[ωB97M-V//ωB97X-D3(BJ)] gaseous OsCp, name: (cyclopentadienyl)osmium (remark: a structure keeps a stray imaginary mode): Os 6s character of the orbital vacated on vertical ionization = 81 %, proportion of the orbital vacated on vertical ionisation lying outside the occupied shells of the free atoms = 12 %, root-mean-square orbital radius r_rms of the electron removed by vertical ionization = 1.9 angstrom